crystal; space group; functional; result
Na₂PdTe₂; Cmc2₁; r2SCAN+rVV10; calculated least direct gap 1.22 eV
N₄Ti₆Zn; Cmcm; r2SCAN+DMFT at 600 K, paramagnetic; "mass enhancement by DMFT 1.18; electronic heat capacity coefficient γ by DMFT, per formula unit 13.9 mJ/(mol K²); instantaneous local moment by DMFT 1.57 μB; lasting local moment by DMFT 0.11 μB; paramagnet's gap by DMFT 0.0 eV"
NiO₄Se₂Ta₂; C2/c; r2SCAN+rVV10; "density 7.67 g/cm³; energy above competing phases 66 meV/atom; cohesive energy 6.38 eV/atom"
K2Ba2Fe3Ru5As4P4; P1; r2SCAN; net moment 0.1 μB per atom